Computed values

At the HSE06 level, monoclinic Ga2BAs2Sb (space group Cm) shows a computed widest gap near the Fermi level of 1.314 eV and a computed gap between filled and empty levels of 1.314 eV.
According to BEEF-vdW, orthorhombic Ga3N2P (space group Imm2) (remark: doubtful: it includes the strain energy of another functional's geometry) has a formation energy of -0.27 eV/atom.